Simulation summary

compound  symmetry  case  theory  remark  result
a-InGaO (In:Ga = 1:5)  -  11 O atoms (those within 4 Å of the defect) at an O vacancy (charge 0; the missing O was bonded to 1 In and 3 Ga; nearest metals Ga at 1.3 Å, In at 2.2 Å, Ga at 2.4 Å, Ga at 3.0 Å and In at 3.5 Å)  DFT-r2SCAN  not checked against measurements; a learned potential made the glass  mean O 1s binding energy shift in the initial-state approximation, relative to the same atoms without the defect -0.11 eV
Ru(0001)-p(2×2)-O (θ = 1/4, hcp sites)  -  surface O atom (bonded to 2 Ru, and to Si of the adsorbate; 0.6 Å above the adsorbate-free surface's top heavy atom) beside reacted SiH2Cl2 (split into ClHSi (on O and Ru), H (on Ru) and Cl (on Ru)), adsorbed at an areal density of 0.99/nm²  RPBE ΔSCF on r²SCAN+rVV10 geometries  its lab check passed, but had no case like this; other products may be lower  O 1s XPS peak position on a Fermi-referenced binding-energy scale calibrated with one measured line 530.06 eV
amorphous Si₃N₄ with 4.3 NH₂ and 4.3 NH per 100 Å² of surface  -  reaction [C5H7O2]* + Hf(MeCp)2Me(OMe) → Me* + [C5H7O2]Hf(MeCp)2(OMe) (Hf(MeCp)2Me(OMe) = methoxo(methyl)bis(methylcyclopentadienyl)hafnium) at a full inhibitor layer of acetylacetone (enol) (bound by Hacac + NH2* → C5H7O2* + NH3; 3.4 per nm²), surface cell area 1.16 nm², p = 10 Pa  transition-state theory on ωB97M-V//r²SCAN+rVV10  not checked against measurements; from a constrained structure, not a true saddle; its edge-sharing tetrahedra may be unusually reactive; one patch of a glass that a learned potential made; the final products' energy is unknown; the slab has a lower form; with estimated vibrations  log10(net TOF / s⁻¹) at 150 °C, without competing reactions -66.1; log10(net TOF / s⁻¹) at 250 °C, without competing reactions -54.4; log10(net TOF / s⁻¹) at 350 °C, without competing reactions -46.5
wurtzite indium(III) nitride  -  hydrogen-for-nitrogen substitution, charge state +2, free-carrier scattering neglected, defect concentration 1 × 10²⁰ cm⁻³, directionally averaged  r²SCAN + T-matrix and Boltzmann transport  this method missed its lab check on dopants that give free carriers; the defect's scattering is probably a little low; rough, as an atom is too loosely held to be harmonic  drop in κ_lat at T = 300 K 67 %; extra thermal resistivity at T = 300 K 17 m K/kW
short-circuited SrIrO₃/PbZr₀.₅Ti₀.₅O₃/SrIrO₃ (001) capacitor with a tetragonal P4mm film and SrO-terminated electrodes  -  17 cation planes thick, ending in (Zr,Ti)O2, ordered alloy, cubic perovskite SrIrO3 strained to fit the film, abrupt single-domain model, planes counted from the interface that the polarization points away from  r²SCAN+rVV10  not checked against measurements  Fermi-level density of states of cation layer 7 2.2e-07 per eV per cation; Fermi-level density of states of cation layer 8 7.4e-08 per eV per cation; Fermi-level density of states of cation layer 9 7.9e-08 per eV per cation; Fermi-level density of states of cation layer 10 2e-08 per eV per cation; Fermi-level density of states of cation layer 11 7e-07 per eV per cation; Fermi-level density of states of cation layer 12 6.3e-07 per eV per cation
H + Ba system (two neutral atoms in free space)  -  lowest-energy state found, zero impact parameter, as a function of c.m. collision energy  scalar-relativistic LDA  not checked against measurements  turning-point distance for a collision energy of 1 eV 1.441 Å; turning-point distance for a collision energy of 3 eV 1.319 Å; turning-point distance for a collision energy of 10 eV 1.092 Å; turning-point distance for a collision energy of 30 eV 0.844 Å; turning-point distance for a collision energy of 100 eV 0.581 Å; turning-point distance for a collision energy of 300 eV 0.3741 Å
atomic H adsorbed on Al/Ni-terminated NiAl(110) precovered with 5.3 CH3 per nm²  -  slab area 0.94 × 10⁻¹⁴ cm² per cell  optB88-vdW//rev-vdW-DF2  the same calculation in rev-vdW-DF2 missed its lab check on clean surfaces  ΔE_f (vs. H₂(g)) -0.27 eV; shift in adsorption energy vs. the clean surface (positive if weaker) -0.02 eV
Y-substituted wurtzite GaN (8.33% cation-site substitution)  -  (0001) layer under equibiaxial strain of -2%, one Ga₄₄Y₄N₄₈ special quasi-random cell, domain-wall-free polarity inversion through the h-BN-like layered structure  DFT (LDA)  not checked against measurements  ferroelectric switching barrier 593.8 meV per formula unit; relative energy of the reversed state (initial state = 0, dopants not redistributed) 0.3 meV per formula unit
polar orthorhombic (Pca21) Hf0.5Zr0.5O2 with uncompensated vacancies on 6.25% of the O sites  -  stress-free, one quasi-random Hf16Zr16O60 cell  r²SCAN+rVV10  -  effective coordination number of Hf 6.6; d_mean(Hf), bond length 2.130 Å; effective coordination number of Zr 6.0; d_mean(Zr), bond length 2.136 Å; effective coordination number of O 3.4; d_mean(O), bond length 2.131 Å
stack of monoclinic HfO2(010) between Mo(110) electrodes with 5.6 more O per nm²  -  at interface 2  DFT-PBEsol  one small model of the interface; the same calculation in HSE06 failed its lab check  metal/oxide electron barrier height 0.95 eV
aqueous cleavage of the Si-O bond of Si(OH)-O at a corner of the prism Si6O9, on the edge between its two triangles, whose other corners bear H (a cluster model of SiO2) by HF  -  3 added explicit waters, c(etchant) = 1 mol/L, along the associative path  B3LYP-D4/C-PCM  this method missed its lab check  Gibbs free energy rise ΔG (25 °C, between the two barrier-defining points of ωB97M-V) 64.1 kJ mol⁻¹
reaction MoCp(CO)* → Mo(CO)* + (Cp)* on Mo(110)  -  -  RPBE//rev-vdW-DF2  close to its periodic image, so may depend on the cell's size  E_a from the adsorbed reactant 0.94 eV
gaseous Ir(acac)(cod)⁺  -  doublet, cation of: (acetylacetonato)(1,5-cyclooctadiene)iridium  ωB97X-D3(BJ)  -  Ir–O distance (center to ligand) 2.009 Å; shortest Ir–C bond length (central atom to ligand) 2.140 Å; longest Ir–C distance from the central atom to a ligand 2.145 Å; O-Ir-O bond angle 91 deg; O-Ir-cod angle 135 degrees
gas-phase ion-pair formation e⁻ + Ti(OMe)3(SMe) → Ti(OMe)3⁺ + SMe⁻ + e⁻  -  -  B2GP-PLYP-D3(BJ)//ωB97X-D3(BJ)  not checked against measurements  thermodynamic threshold energy at 0 K 7.73 eV
atomic C on the Si-terminated tetragonal WSi2(112) surface  -  C at its most stable site, 1.2 atoms/nm²  BEEF-vdW on rescaled rev-vdW-DF2 geometries  the same calculation in rev-vdW-DF2 missed its lab check on pure metals  C adsorption energy relative to gas-phase CH₄ − 2 H₂ (negative = exothermic) 2.17 eV
reduced-density amorphous InGaZnO₄ (ρ = 5.53 g cm⁻³)  -  In atom (neighbours O at 2.05, 2.15, 2.17 and 2.21 Å; H at 1.81 Å; nearest metal Zn at 3.20 Å; 1.81 Å from the defect) at an O vacancy holding one H (charge +1; as H on metal; the missing O was bonded to 2 In and 1 Zn; nearest metals In at 1.9 Å, In at 2.0 Å, In at 3.2 Å, Zn at 3.4 Å and In at 3.4 Å)  DFT-r2SCAN  not checked against measurements; a learned potential made the glass; includes a lasting rearrangement of the glass; without the cell's charged background, about 0.2 eV higher per unit of positive charge; with the core hole its sign may differ  initial-state In 1s core-level binding energy shift relative to the In average in the defect-free film 0.10 eV; change in the atom's initial-state In 1s binding energy on introducing the defect 0.06 eV
reaction Ir(CH2CHCH2)3(g) + 3/2 Al(CH3)2Cl(g) → IrAl(s) + 1/2 AlCl3(g) + 3 CH3CHCH2(g) + 3/2 C2H2(g) + 3/2 H2(g)  -  -  optB88-vdW//rev-vdW-DF2  this method missed its lab check, putting depositions too far uphill  electronic energy change of the reaction, ΔE 0.93 eV; ΔG at 200 °C with each gas at 1 bar -2.10 eV; ΔG at 300 °C with each gas at 1 bar -2.65 eV; ΔG at 400 °C with each gas at 1 bar -3.20 eV
baddeleyite-type hafnium dioxide  -  aluminum interstitial  DFT-r2SCAN  this charge state isn't settled  nearest-neighbour Al–O distance, charge state -1 1.96 Å
O₂* cracking to 2 atomic O* on a CoSi₂(110) slab with an Co/Si mixed termination  -  -  optB88-vdW//rev-vdW-DF2  the same calculation in rev-vdW-DF2 missed its lab check; it probably has a faster way to split  E_a from the adsorbed reactant 0.01 eV; TS energy vs. gas-phase reactant -3.16 eV
pristine RuAl(110)  -  surface Ru atom (bonded to 6 Al and 4 Ru, and to Cl of the adsorbate; level with the adsorbate-free surface's top heavy atom; one of 4 alike) beside intact adsorbed TiCl4, adsorbed at an areal density of 1.00/nm²  RPBE ΔSCF on r²SCAN+rVV10 geometries  its lab check passed, but had no case like this; partly dissociated, with a bond stretched by over 18%; at best metastable, as a reacted form is lower  ΔE_B(Ru 3d5/2) relative to the substrate line -0.07 eV
amorphous SiO2 with 4.1 F per nm²  -  etch step (*O)2SiF2 + COF2(g) → (*O)SiF3 + *OCOF (COF2 breaking the Si-O back bond), at the Si that starts bonded to F at 1.56, F at 1.58, O at 1.60 and O at 1.61 Å, whose 1.61 Å bond breaks, 1.45 nm² cell  r²SCAN+rVV10  one patch of a glass that a learned potential made; one site of one small amorphous model; the surface is metastable, as it has a lower form; charges from the smooth valence density  net atomic charge of the reacting O in the TS from Bader analysis -1.41 e; net atomic charge of the reacting Si in the TS from Bader analysis 3.29 e; net atomic charge of the reacting C in the TS from Bader analysis 2.26 e; net atomic charge of the reacting F in the TS from Bader analysis -0.69 e
Ruddlesden-Popper Sr3Hf2O7  -  stress-free, space group Cmc21  r²SCAN+rVV10  not checked against measurements  effective coordination number of Hf 6; largest Hf displacement magnitude u_max from ideal positions 0.07 Å; largest O displacement magnitude u_max from ideal positions 0.41 Å
gas-phase reaction of RhCl(CO) with H₂ giving the oxidative-addition product RhH₂Cl(CO)  -  -  CCSD(T)//ωB97X-D3(BJ)  the same calculation in ωB97M-V missed its lab check on activation energies; its basis overbinds saddles with such heavy atoms, so the barrier is probably too low  ΔH‡ (298 K, triplet path, vs. separated reactants) 110.5 kJ mol⁻¹
perovskite SrTiO3 with 1 Zr for Ti in 4 formula units  -  (001) film at -3% biaxial strain, space group P4, pseudocubic axes a ≤ b  DFT-PBEsol  not checked against measurements; for one orientation of the dopants  length of lattice vector a 3.829 Å; b lattice parameter 3.829 Å; unit cell parameter c 4.077 Å; formula unit volume V_fu 59.77 Å^3; average cation–anion–cation bond angle between linked octahedra 165.8 deg
RuP₃  P1̄  -  rev-vdW-DF2  -  nearest-neighbor P-P distance 2.200 Å; closest P-Ru contact 2.299 Å; nearest-neighbor Ru-Ru distance 2.814 Å
gas-phase fragmentation of the ZnCl(NSi₂H₆)⁻ anion to ZnCl⁻ and neutral NSi₂H₆  -  -  ωB97M-V//ωB97X-D3(BJ)  not checked against measurements  D(0 K) 2.74 eV
diamond cubic silicon  -  substitutional tin complexed with a fluorine interstitial, charge 0, spin 1/2, about Cs symmetry, nucleus: Si with 3 Si at 2.33 Å and 1 Sn at 2.51 Å, 2.51 Å from the atom with the most spin  DD-PBE0 on HSE06 geometries  this charge is never the stable one; probably depends on the cell's size; the isotropic part lacks core polarization  isotropic part of the ²⁹Si hyperfine tensor -36.7 MHz; silicon-29 dipolar hyperfine coupling constant (A∥ − A_iso)/2 -3.27 MHz
threefold-coordinated (sp²) amorphous BN  -  one Ne atom, solute at rest in its lowest-energy site in one amorphous cell, centred 2.9 Å from the nearest atom of the solute-free host, minimum solute–host separation r(Ne–B) = 2.93 Å  r²SCAN+rVV10  the glass is a bond-switching model; bonds of the glass change; counted from a lower form of the glass  q_Bader(Ne) -0.03 e; maximum displacement magnitude among the glass matrix atoms 1.43 Å; deformation energy of the glass 0.00 eV
zinc-blende Si₀.₅Ge₀.₅  -  phosphorus-for-germanium substitution complexed with a vacancy on the silicon sublattice, alloy with ordered site occupancies, energetically preferred defect structure taken separately for each charge  DD-r²SCAN  not checked against measurements  trace of the relaxation volume tensor for q = +1, E_F at the VBM -13.3 Å^3; charge-state +1 relaxation volume, Fermi level pinned to the conduction band edge -16.0 Å^3; lowest (most negative or least positive) strain derivative of the formation energy among defect orientations, (001) biaxial tension, charge state +1, Fermi level at the valence band maximum 93 meV/%; largest (most positive) strain derivative of the formation energy among defect orientations, (001) biaxial tension, charge state +1, Fermi level at the valence band maximum 93 meV/%; strain sensitivity of the defect formation energy under [110] uniaxial tensile stress, signed minimum over orientations (q = +1, Fermi level at VBM) -21 meV/%; formation energy change per unit tensile strain under [110] uniaxial stress, highest value over orientations, q = +1, E_F at the valence band maximum 111 meV/%
SiH₂Cl adsorbed on (112)-oriented, Si-terminated tetragonal MoSi₂ after prior adsorption of 14.5 F atoms/nm²  -  slab area 1.24 × 10⁻¹⁴ cm² per cell  rev-vdW-DF2  this method missed its lab check on clean surfaces; the surface itself rearranges; the layer rearranges into a higher form than its reference, and a lower one may exist; an adsorbed state may be short-lived; the layer has a lower arrangement that the search missed; may include a further rebuilding of the surface  shift in adsorption energy vs. the clean surface (positive if weaker) 0.82 eV
a-Ta₃N₅  -  reaction Ta-N + HF → Ta-F + H-N of one molecule with one Ta-N bond, bond selected as typical, Ta–N distance 2.07 Å, first shell of 5 N for the attacked Ta and 3 Ta for the leaving N, Ta–N–Ta angles involving the bond 103°, 121°  PBE0-D3(BJ) on r²SCAN+rVV10 geometries  a learned potential made the glass; the molecule splits at another bond first; the attacked bond doesn't fully break  calculated HOMO–LUMO gap of the product cell at Γ 3.10 eV
bond scission in adsorbed N₂H₄ to give 2 NH₂* on W(110)  -  -  harmonic transition-state theory on optB88-vdW//rev-vdW-DF2  the same calculation in rev-vdW-DF2 missed its lab check on barriers  log10 of the forward rate constant in s⁻¹ at 200 °C 11.8; log10 of the forward rate constant in s⁻¹ at 300 °C 12.1; log10 of the forward rate constant in s⁻¹ at 400 °C 12.3; common logarithm of the rate constant of the back reaction in s⁻¹ per site, at 300 °C and unit coverages -13.1; log10 of the reactive sticking probability at 300 °C 0.0